Formula & Symmetry & Case & Functional & Bulk modulus [GPa] & experiment \\
\hline
orthorhombic CaCl₂ & Pnnm, No. 58 & - & DFT-PBEsol & 22 & - \\
YGaN₂ & P3m1, No. 156 & - & DFT-PBEsol & 130 & - \\
NiRuAl & P3m1 & - & MACE-MPA-0 (machine-learned potential) & 201 & - \\
TaNbC2 & P-3m1 & - & DFT-PBEsol & 303 & - \\
ScTiRu₂ & P4/mmm, No. 123 & - & DFT-PBEsol & 195 & - \\
ordered Ta₀.₂₅Nb₀.₇₅C & Pm3̄m, No. 221 & - & PET-OMAD-S (machine-learned potential) & 278 & - \\
ScIn₂AlN₄ & Cmmm, No. 65 & - & DFT (LDA) & 217 & - \\
TiPtSi & Pnma, No. 62 & - & DFT-PBEsol & 206 & - \\
B₄PAsSb₂ & I4̄2m, No. 121 & - & PET-OMat-S+D3(BJ) (machine-learned potential) & 119 & - \\
TiTaCN & P4/mmm, No. 123 & - & DFT-PBEsol & 321 & - \\
MgHgSeTe & R3m, No. 160 & - & DFT-PBEsol & 42 & - \\
hcp Re & P63/mmc & at 2 GPa & DFT-PBEsol & 410 & Re (hcp, P63/mmc) at ambient pressure: bulk modulus 365 GPa \\
Hf2TaC3 & P-3m1 & - & DFT (r2SCAN) & 277 & - \\
BaPb₂P₂ & P3̄m1, No. 164 & - & DFT (LDA) & 43 & - \\
Pb₂CdTe₃ & P3̄m1, No. 164 & - & PET-OMAD-S (machine-learned potential) & 43 & - \\
Ir & - & - & DFT-PBEsol & 391 & bulk modulus 355 GPa (fcc, 300 K) \\